Relaxed structures from a DFT study of interstitial Co at the perfect screw dislocation in Ge (Fd-3m)

They can include metastable forms and reference structures, such as a clean host or a free molecule. Learned potentials proposed many of the starting structures, and made any amorphous part.

The defect in the dipole's cell (CoGe576, charge +1, net moment 2.4 μB), relaxed in r2SCAN:
577
Lattice="21.2816 -19.7002 2.0054 20.7081 19.7002 -2.014 0 0 16.0607" pbc="T T T"
Ge 30.163 10.275 -0.975
Ge 27.832 9.491 -0.753
Ge 13.865 6.9 -0.666
Ge 13.871 9.358 -0.738
Ge 16.19 10.195 -0.595
Ge 23.174 10.285 -0.564
Ge 16.191 12.654 -0.572
Ge 25.487 13.595 -0.605
Ge 18.554 6.132 -0.494
Ge 25.514 6.194 -0.545
Ge 20.866 6.978 -0.477
Ge 20.858 9.439 -0.529
Ge 23.168 12.748 -0.521
Ge 18.503 13.501 -0.49
Ge 18.481 15.961 -0.363
Ge 18.587 3.674 -0.343
Ge 20.786 16.818 -0.332
Ge 20.723 19.274 -0.078
Ge 14.191 -0.473 0.048
Ge 16.45 0.377 -0.033
Ge 40.815 0.395 -0.022
Ge 5.84 0.476 0.078
Ge 30.119 0.546 0.299
Ge 25.762 -3.662 0.407
Ge 14.116 -2.937 0.376
Ge 5.717 2.924 0.368
Ge 36.052 3.647 0.357
Ge 28.082 -2.817 0.547
Ge 8.049 3.675 0.624
Ge 11.836 -3.87 0.672
Ge 8.046 6.153 0.727
Ge 11.825 -6.289 0.758
Ge 30.465 -6.966 0.857
Ge 33.668 2.77 1.038
Ge 31.299 7.073 0.982
Ge 10.361 9.423 0.999
Ge 31.332 9.511 1.012
Ge 9.466 -6.968 1.098
Ge 10.36 6.955 1.084
Ge 32.778 -6.16 1.201
Ge 12.697 10.197 1.22
Ge 32.777 -3.676 1.284
Ge 28.964 6.309 1.27
Ge 26.672 10.299 1.304
Ge 7.067 -2.768 1.438
Ge 12.754 2.798 1.4
Ge 28.884 3.89 1.399
Ge 15.051 6.103 1.39
Ge 17.366 9.39 1.426
Ge 24.348 9.473 1.429
Ge 26.673 12.767 1.354
Ge 15.008 13.5 1.404
Ge 35.098 -2.895 1.506
Ge 15.072 3.641 1.547
Ge 22.039 6.165 1.541
Ge 17.372 6.932 1.486
Ge 24.352 7.012 1.472
Ge 19.68 10.237 1.476
Ge 19.673 12.697 1.511
Ge 21.985 13.543 1.509
Ge 4.753 -3.637 1.556
Ge 26.643 2.921 1.638
Ge 21.957 16.001 1.645
Ge 10.758 -0.564 1.674
Ge 34.946 -0.418 1.712
Ge 19.761 2.852 1.701
Ge 22.064 3.704 1.686
Ge 37.286 0.371 1.932
Ge 26.642 0.452 1.921
Ge 17.544 -0.454 2.035
Ge 24.383 -0.401 1.998
Ge 2.295 0.438 1.973
Ge 12.974 0.371 1.964
Ge 19.846 0.398 1.983
Ge 6.979 -0.335 2.107
Ge 20.047 -16.849 2.267
Ge 22.349 -15.987 2.288
Ge 22.242 -3.7 2.303
Ge 17.599 -2.911 2.28
Ge 24.548 -2.848 2.346
Ge 37.237 2.82 2.317
Ge 22.321 -13.527 2.432
Ge 19.959 -6.999 2.442
Ge 22.273 -6.158 2.45
Ge 15.29 -3.751 2.386
Ge 4.546 3.742 2.38
Ge 17.654 -12.762 2.482
Ge 24.635 -12.684 2.508
Ge 17.649 -10.299 2.536
Ge 24.636 -10.223 2.543
Ge 19.967 -9.46 2.487
Ge 15.303 -6.208 2.53
Ge 15.327 -13.588 2.585
Ge 26.96 -6.92 2.615
Ge 10.626 -2.887 2.619
Ge 26.952 -9.378 2.681
Ge 29.316 -3.648 2.681
Ge 12.98 -9.484 2.755
Ge 12.989 -7.035 2.753
Ge 29.298 -6.122 2.803
Ge 9.205 3.011 2.756
Ge 30.104 0.606 2.947
Ge 32.39 3.836 2.919
Ge 32.51 6.267 2.917
Ge 9.107 0.603 3.042
Ge 30.155 10.313 3.075
Ge 33.981 -7.047 3.207
Ge 8.296 -6.117 3.178
Ge 11.549 6.115 3.162
Ge 8.315 -3.644 3.287
Ge 31.629 -2.882 3.323
Ge 30.097 3.017 3.305
Ge 11.555 3.644 3.31
Ge 27.821 7.047 3.335
Ge 13.865 9.397 3.279
Ge 27.83 9.506 3.304
Ge 13.873 6.931 3.353
Ge 16.19 10.211 3.407
Ge 16.183 12.671 3.42
Ge 25.484 13.582 3.399
Ge 36.271 -3.73 3.518
Ge 18.548 6.121 3.518
Ge 25.508 6.207 3.487
Ge 20.862 6.97 3.536
Ge 20.855 9.431 3.483
Ge 23.171 10.276 3.45
Ge 23.167 12.737 3.491
Ge 18.498 13.512 3.519
Ge 3.551 -2.837 3.621
Ge 16.264 2.815 3.615
Ge 25.506 3.748 3.638
Ge 18.477 15.974 3.644
Ge 38.587 -2.909 3.656
Ge 23.214 2.891 3.729
Ge 18.577 3.662 3.67
Ge 20.782 16.823 3.681
Ge 38.533 -0.448 3.887
Ge 27.973 -0.338 3.875
Ge 33.958 0.418 3.912
Ge 3.387 -0.392 3.97
Ge 21.009 -0.424 4.022
Ge 16.312 0.369 3.99
Ge 23.292 0.435 3.995
Ge 40.836 0.401 3.959
Ge 20.705 19.279 3.955
Ge 13.992 -0.488 4.099
Ge 5.643 0.461 4.056
Ge 23.525 -16.808 4.268
Ge 18.849 -16.028 4.299
Ge 18.769 -3.729 4.304
Ge 21.075 -2.879 4.28
Ge 31.769 -0.561 4.286
Ge 18.794 -6.188 4.444
Ge 25.75 -3.64 4.42
Ge 14.115 -2.936 4.391
Ge 5.72 2.924 4.38
Ge 36.047 3.649 4.408
Ge 18.832 -13.567 4.464
Ge 25.808 -13.501 4.517
Ge 21.149 -12.721 4.45
Ge 21.143 -10.259 4.496
Ge 23.462 -9.417 4.536
Ge 16.479 -7.021 4.525
Ge 23.457 -6.953 4.483
Ge 28.066 -2.777 4.534
Ge 16.483 -9.48 4.562
Ge 25.777 -6.109 4.577
Ge 11.781 -3.679 4.65
Ge 14.166 -12.761 4.657
Ge 28.129 -12.684 4.69
Ge 14.164 -10.308 4.713
Ge 28.131 -10.227 4.704
Ge 33.719 2.82 4.659
Ge 7.996 3.862 4.677
Ge 11.78 -6.157 4.763
Ge 8.002 6.281 4.757
Ge 30.47 -6.983 4.878
Ge 30.459 -9.445 4.955
Ge 31.327 7.025 4.991
Ge 10.365 9.428 5.015
Ge 31.34 9.477 5.024
Ge 9.457 -6.931 5.141
Ge 10.356 6.967 5.092
Ge 32.824 -6.291 5.203
Ge 32.835 -3.869 5.269
Ge 29.022 6.176 5.29
Ge 12.694 10.207 5.263
Ge 26.649 10.329 5.327
Ge 7.077 -2.812 5.421
Ge 12.764 2.76 5.448
Ge 28.999 3.695 5.429
Ge 15.049 6.088 5.401
Ge 17.365 9.389 5.429
Ge 26.653 12.784 5.38
Ge 15.022 13.468 5.422
Ge 35.113 -2.923 5.537
Ge 17.37 6.927 5.497
Ge 24.34 7.016 5.497
Ge 24.338 9.476 5.451
Ge 19.681 10.236 5.486
Ge 19.676 12.699 5.517
Ge 21.992 13.547 5.518
Ge 4.76 -3.658 5.558
Ge 26.682 2.923 5.647
Ge 15.08 3.62 5.567
Ge 22.029 6.17 5.559
Ge 9.075 0.553 5.683
Ge 19.747 2.854 5.72
Ge 22.048 3.71 5.709
Ge 21.968 16.008 5.652
Ge 35.186 -0.448 5.831
Ge 26.834 0.471 5.907
Ge 17.539 -0.457 6.002
Ge 6.86 -0.384 5.972
Ge 24.516 -0.391 6.009
Ge 2.295 0.436 6.035
Ge 19.823 0.398 5.974
Ge 37.451 0.376 5.963
Ge 12.855 0.326 6.128
Ge 20.041 -16.844 6.265
Ge 22.349 -15.994 6.293
Ge 22.252 -3.689 6.323
Ge 17.59 -2.912 6.287
Ge 37.274 2.819 6.333
Ge 22.327 -13.534 6.444
Ge 15.285 -3.756 6.406
Ge 24.564 -2.838 6.373
Ge 4.549 3.742 6.386
Ge 17.657 -12.754 6.499
Ge 24.642 -12.691 6.521
Ge 19.971 -9.454 6.506
Ge 19.964 -6.993 6.462
Ge 15.303 -6.214 6.539
Ge 22.28 -6.15 6.468
Ge 15.337 -13.591 6.617
Ge 17.652 -10.293 6.554
Ge 24.635 -10.231 6.557
Ge 26.954 -6.95 6.623
Ge 9.203 2.876 6.624
Ge 12.976 -9.481 6.745
Ge 26.96 -9.416 6.689
Ge 12.979 -7.023 6.721
Ge 29.277 -3.661 6.666
Ge 29.277 -6.133 6.811
Ge 10.627 -3.016 6.784
Ge 32.504 3.652 6.801
Ge 31.733 -0.609 6.928
Ge 32.52 6.128 6.899
Ge 10.726 -0.607 7.063
Ge 30.162 10.278 7.085
Ge 8.272 -6.107 7.216
Ge 31.631 -3.023 7.198
Ge 11.527 6.107 7.169
Ge 33.978 -7.037 7.272
Ge 8.274 -3.641 7.343
Ge 11.512 3.635 7.294
Ge 27.827 7.042 7.297
Ge 13.871 9.356 7.288
Ge 27.83 9.494 7.287
Ge 30.191 2.892 7.431
Ge 13.865 6.899 7.361
Ge 16.193 10.185 7.419
Ge 16.198 12.639 7.431
Ge 25.483 13.598 7.431
Ge 36.296 -3.778 7.524
Ge 18.551 6.135 7.536
Ge 25.517 6.198 7.493
Ge 20.854 9.442 7.502
Ge 23.17 10.288 7.47
Ge 23.165 12.751 7.511
Ge 18.506 13.496 7.532
Ge 3.571 -2.839 7.626
Ge 16.279 2.824 7.644
Ge 20.864 6.98 7.557
Ge 38.595 -2.921 7.678
Ge 23.224 2.891 7.733
Ge 18.583 3.677 7.693
Ge 25.528 3.74 7.651
Ge 18.49 15.955 7.656
Ge 20.793 16.815 7.692
Ge 33.875 0.327 7.814
Ge 20.738 19.271 7.942
Ge 38.555 -0.467 7.951
Ge 3.528 -0.39 7.99
Ge 20.986 -0.423 8.013
Ge 27.861 -0.388 8.035
Ge 16.45 0.378 7.999
Ge 23.287 0.432 7.965
Ge 40.832 0.398 7.998
Ge 14.191 -0.472 8.08
Ge 5.844 0.474 8.105
Ge 23.527 -16.806 8.282
Ge 18.872 -16.023 8.311
Ge 18.76 -3.726 8.317
Ge 21.067 -2.878 8.292
Ge 30.078 0.553 8.317
Ge 25.757 -3.664 8.437
Ge 14.117 -2.936 8.409
Ge 5.717 2.922 8.394
Ge 36.076 3.614 8.415
Ge 18.842 -13.565 8.476
Ge 25.811 -13.501 8.54
Ge 21.155 -12.721 8.461
Ge 21.146 -10.261 8.51
Ge 23.462 -9.421 8.549
Ge 16.468 -7.028 8.543
Ge 23.456 -6.96 8.498
Ge 18.784 -6.187 8.459
Ge 16.475 -9.489 8.579
Ge 25.776 -6.127 8.59
Ge 28.076 -2.82 8.579
Ge 33.764 2.739 8.625
Ge 14.145 -12.771 8.669
Ge 14.147 -10.302 8.726
Ge 28.126 -10.213 8.749
Ge 11.836 -3.868 8.706
Ge 8.048 3.672 8.652
Ge 28.123 -12.665 8.756
Ge 11.825 -6.288 8.794
Ge 8.044 6.15 8.757
Ge 30.464 -6.976 8.887
Ge 30.463 -9.442 8.971
Ge 31.356 6.96 8.988
Ge 10.358 9.415 9.03
Ge 31.36 9.43 9.028
Ge 9.467 -6.964 9.147
Ge 10.359 6.949 9.114
Ge 32.78 -6.182 9.232
Ge 32.786 -3.707 9.322
Ge 28.996 6.28 9.287
Ge 12.695 10.184 9.251
Ge 26.67 10.299 9.339
Ge 12.75 2.799 9.431
Ge 29.001 3.861 9.391
Ge 15.048 6.105 9.42
Ge 26.67 12.768 9.388
Ge 15.03 13.429 9.425
Ge 35.137 -3 9.537
Ge 7.063 -2.765 9.473
Ge 17.368 6.937 9.516
Ge 24.353 7.014 9.507
Ge 17.361 9.396 9.455
Ge 24.345 9.475 9.463
Ge 19.676 10.239 9.507
Ge 19.669 12.698 9.542
Ge 21.981 13.545 9.54
Ge 4.75 -3.634 9.59
Ge 15.068 3.643 9.579
Ge 22.039 6.167 9.574
Ge 10.755 -0.562 9.706
Ge 19.76 2.855 9.737
Ge 26.719 2.918 9.651
Ge 22.066 3.705 9.724
Ge 21.953 16.003 9.678
Ge 35.045 -0.569 9.78
Ge 24.387 -0.399 10.031
Ge 37.339 0.349 9.959
Ge 2.305 0.438 9.998
Ge 12.973 0.372 9.995
Ge 19.846 0.4 10.017
Ge 26.647 0.452 9.957
Ge 17.544 -0.454 10.068
Ge 6.975 -0.332 10.141
Ge 20.07 -16.845 10.27
Ge 22.365 -15.985 10.304
Ge 22.243 -3.7 10.334
Ge 17.598 -2.913 10.312
Ge 37.332 2.802 10.318
Ge 15.289 -3.755 10.418
Ge 24.549 -2.847 10.378
Ge 4.548 3.741 10.408
Ge 22.323 -13.526 10.461
Ge 17.657 -12.77 10.512
Ge 24.636 -12.685 10.537
Ge 19.967 -9.463 10.518
Ge 19.958 -7.002 10.473
Ge 22.273 -6.159 10.481
Ge 15.337 -13.616 10.616
Ge 17.649 -10.306 10.568
Ge 24.635 -10.224 10.573
Ge 26.958 -6.925 10.645
Ge 15.302 -6.213 10.563
Ge 26.952 -9.383 10.711
Ge 29.315 -3.661 10.707
Ge 10.624 -2.885 10.651
Ge 12.984 -9.496 10.787
Ge 12.988 -7.044 10.786
Ge 29.295 -6.133 10.832
Ge 9.2 3.011 10.788
Ge 32.583 3.599 10.819
Ge 32.559 6.084 10.918
Ge 30.116 0.587 10.954
Ge 9.104 0.603 11.075
Ge 30.171 10.275 11.081
Ge 33.982 -7.065 11.24
Ge 8.293 -6.112 11.216
Ge 11.547 6.114 11.194
Ge 8.311 -3.64 11.323
Ge 31.631 -2.91 11.348
Ge 30.215 2.989 11.312
Ge 11.551 3.644 11.342
Ge 13.863 9.394 11.314
Ge 27.841 9.486 11.326
Ge 13.87 6.929 11.386
Ge 27.841 7.025 11.351
Ge 16.19 10.202 11.448
Ge 25.479 13.583 11.431
Ge 36.319 -3.831 11.532
Ge 18.544 6.127 11.549
Ge 25.522 6.2 11.511
Ge 20.851 9.433 11.515
Ge 23.167 10.278 11.481
Ge 16.185 12.658 11.469
Ge 23.163 12.74 11.523
Ge 16.26 2.816 11.646
Ge 20.858 6.973 11.566
Ge 18.498 13.506 11.556
Ge 38.606 -2.936 11.683
Ge 3.546 -2.834 11.654
Ge 18.571 3.666 11.701
Ge 25.551 3.74 11.65
Ge 18.477 15.966 11.686
Ge 20.78 16.821 11.718
Ge 23.243 2.89 11.752
Ge 38.573 -0.475 11.913
Ge 27.99 -0.349 11.903
Ge 34.058 0.231 11.884
Ge 3.383 -0.39 12.003
Ge 16.31 0.369 12.02
Ge 23.298 0.434 12.029
Ge 40.863 0.39 11.985
Ge 20.703 19.276 11.998
Ge 13.99 -0.489 12.13
Ge 21.013 -0.423 12.054
Ge 5.639 0.464 12.089
Ge 23.529 -16.809 12.292
Ge 18.912 -16.034 12.312
Ge 18.769 -3.732 12.335
Ge 21.076 -2.88 12.311
Ge 31.796 -0.587 12.267
Ge 25.753 -3.643 12.448
Ge 14.113 -2.938 12.422
Ge 5.713 2.926 12.414
Ge 36.14 3.614 12.365
Ge 18.837 -13.574 12.495
Ge 25.807 -13.503 12.547
Ge 21.151 -12.722 12.482
Ge 21.144 -10.26 12.527
Ge 23.458 -6.955 12.513
Ge 18.793 -6.192 12.475
Ge 16.481 -9.493 12.594
Ge 23.463 -9.418 12.566
Ge 16.478 -7.031 12.556
Ge 25.778 -6.111 12.608
Ge 28.072 -2.786 12.562
Ge 33.918 2.589 12.567
Ge 14.167 -12.792 12.677
Ge 28.127 -12.688 12.721
Ge 14.165 -10.333 12.742
Ge 28.127 -10.232 12.734
Ge 11.779 -3.684 12.679
Ge 7.991 3.862 12.71
Ge 11.78 -6.162 12.79
Ge 8 6.281 12.789
Ge 30.464 -6.996 12.908
Ge 30.455 -9.454 12.986
Ge 31.345 6.963 12.974
Ge 10.363 9.427 13.047
Ge 31.353 9.431 13.026
Ge 10.354 6.967 13.125
Ge 9.463 -6.957 13.159
Ge 32.817 -6.313 13.234
Ge 32.832 -3.898 13.298
Ge 29.033 6.155 13.315
Ge 12.692 10.205 13.299
Ge 26.654 10.321 13.347
Ge 29.056 3.676 13.437
Ge 15.048 6.088 13.434
Ge 26.655 12.777 13.403
Ge 35.153 -3.077 13.534
Ge 7.072 -2.806 13.452
Ge 12.762 2.76 13.478
Ge 17.368 6.93 13.533
Ge 24.344 7.011 13.518
Ge 17.362 9.392 13.473
Ge 24.341 9.473 13.475
Ge 19.68 10.236 13.521
Ge 15.02 13.459 13.477
Ge 4.755 -3.656 13.591
Ge 15.078 3.62 13.598
Ge 22.031 6.169 13.585
Ge 19.674 12.698 13.555
Ge 21.989 13.548 13.553
Ge 9.072 0.554 13.716
Ge 19.751 2.854 13.742
Ge 26.721 2.913 13.666
Ge 22.056 3.709 13.726
Ge 21.964 16.009 13.689
Ge 35.264 -0.664 13.786
Ge 26.855 0.463 13.938
Ge 17.538 -0.458 14.031
Ge 6.856 -0.38 14.005
Ge 24.529 -0.391 14.04
Ge 37.463 0.324 13.971
Ge 19.822 0.398 14.002
Ge 2.292 0.435 14.073
Ge 12.853 0.326 14.158
Ge 20.065 -16.858 14.295
Ge 22.363 -15.997 14.326
Ge 17.59 -2.914 14.316
Ge 37.29 2.78 14.339
Ge 15.284 -3.76 14.434
Ge 22.256 -3.69 14.352
Ge 24.569 -2.84 14.403
Ge 4.544 3.743 14.424
Ge 22.328 -13.536 14.476
Ge 17.652 -12.768 14.534
Ge 19.969 -9.458 14.536
Ge 19.964 -6.996 14.492
Ge 22.281 -6.152 14.498
Ge 15.334 -13.622 14.639
Ge 24.642 -12.691 14.553
Ge 17.652 -10.303 14.586
Ge 24.635 -10.232 14.588
Ge 15.301 -6.218 14.567
Ge 26.96 -9.416 14.719
Ge 12.977 -7.031 14.747
Ge 26.955 -6.95 14.653
Ge 29.284 -3.658 14.692
Ge 9.201 2.877 14.656
Ge 12.977 -9.491 14.766
Ge 29.278 -6.13 14.84
Ge 10.627 -3.017 14.811
Ge 31.771 -0.589 14.899
Co 34.267 2.647 14.921
Ge 32.478 6.237 14.994
Ge 10.725 -0.608 15.093
Ge 32.319 3.815 15.138
Ge 8.274 -6.114 15.23
Ge 31.633 -2.999 15.213
Ge 11.528 6.108 15.201
Ge 33.975 -7.038 15.309
Ge 11.511 3.635 15.325
Ge 27.824 7.039 15.314
Ge 8.274 -3.646 15.364
Ge 36.287 -3.789 15.592
Ge 33.959 0.351 15.598
Ge 30.091 2.911 15.562
Ge 38.586 -2.926 15.718
Ge 3.568 -2.839 15.66
Ge 16.281 2.823 15.671
Ge 25.526 3.735 15.659
Ge 23.222 2.888 15.75
Ge 38.535 -0.469 15.995
Ge 3.524 -0.39 16.027
Ge 20.987 -0.424 16.04
Ge 23.289 0.43 15.991
Ge 27.887 -0.381 16.073
Ge 23.521 -16.807 16.325
Ge 18.888 -16.042 16.347
Ge 18.761 -3.726 16.345
Ge 21.068 -2.879 16.32
Ge 18.836 -13.578 16.51
Ge 21.15 -12.727 16.492
Ge 21.144 -10.265 16.54
Ge 23.457 -6.961 16.529
Ge 18.785 -6.187 16.488
Ge 25.81 -13.499 16.572
Ge 16.474 -9.488 16.608
Ge 23.461 -9.422 16.58
Ge 16.468 -7.027 16.572
Ge 25.777 -6.125 16.62
Ge 14.135 -12.769 16.696
Ge 28.123 -12.662 16.788
Ge 14.145 -10.299 16.751
Ge 28.127 -10.209 16.78
Ge 30.464 -9.435 17.003
